formula & space group & system & theory & electron affinity χ [eV] \\
\hline
InGaBi2 & P3m1 & (11-20) surface, 9.4 Å film & PBE+D3 & 3.86 \\
HfSSe & Cm & freestanding sheet, 1 layer thick & r²SCAN+D3(BJ) & 4.94 \\
Na4SSe & P4/mmm & (101) surface, 11.5 Å film & LAK & 1.43 \\
iridium(III) bromide & C2/m & freestanding sheet, 1 layer thick & HSE06@PBE & 3.48 \\